1. MnRu2PtNi4 (P4/mmm), on the lattice of MnCo2PtNi4: DFT-r2SCAN (remark: doubtful) net moment 0.20 μB per atom
2. Sn2NiF6 (P-3), spins alternating (10-10) planes: r²SCAN+rVV10 net moment 0.00 μB per atom